First-principles data

- monoclinic HfO2 in P21/c, interstitial Rh, charge +2, spin 1/2, about Ci symmetry: r2SCAN on HSE06 geometries sum of Hf atomic spin populations 0.00 electrons, sum of O atomic spin populations 0.21 electrons, sum of Rh atomic spin populations 0.79 electrons